| Compound | System | Theory | Remark | Result |
|---|---|---|---|---|
| pristine InP (110) facet | C atom (bonded to O and 2 C) of intact adsorbed hexafluoroacetylacetone (enol), surface coverage 0.68 nm⁻² | PBEsol ΔSCF on r2SCAN+rVV10 geometries | its lab check passed, but had no case like this | core-level C 1s binding energy (from the vacuum level of the adsorbate-free surface, calibrated to one measured line) 291.03 eV |
| hydroxylated monoclinic ZrO2(-111) with 2.3 terminal OH, 2.3 bridging OH and 2.3 H2O per nm² | etch step *Zr + *OH + HCl(g) + H2O(g) → *Zr-Cl + H2O(g) + H2O(g) (HCl turning OH into H2O, with H2O as the proton's relay), lateral cell size: 1.33 nm² | HSE06-D3(BJ)//r2SCAN+rVV10 | not checked against measurements | co-adsorption energy of both molecules before reaction (negative if bound) -1.35 eV; reaction energy (from the separated reactants to the separated products) -0.55 eV; reaction energy (from the separated reactants to the separated products, at the best site found) -0.61 eV; reaction energy (from the separated reactants to the adsorbed products, before desorption) -2.09 eV; desorption energy of both gaseous products 1.54 eV |